We ran HISS on an O vacancy near the interface of amorphous HfO2 on amorphous In3GaZn2O8 (2.0 Å into the amorphous HfO2 from interface 1, at a site bonded to 2 Hf + 1 Zn) (remark: one site in one model; not converged with the cell's size; a lower structure may be missing; the same calculation in HSE06 missed its lab check) and found that its transition level above valence band of amorphous In3GaZn2O8 (+2/0) is 3.19 eV.
We ran r2SCAN on V_O near the a-Al₂O₃/a-In₃GaZn₂O₈ interface (0.1 Å into the amorphous In3GaZn2O8 from interface 1, at a site bonded to 1 Al + 1 Ga + 1 In) (remark: one site in one model; one charge is only metastable; a lower structure may be missing; the same calculation in HSE06 missed its lab check) and found that its transition level above valence band of amorphous In3GaZn2O8 (+2/+1) is 2.66 eV.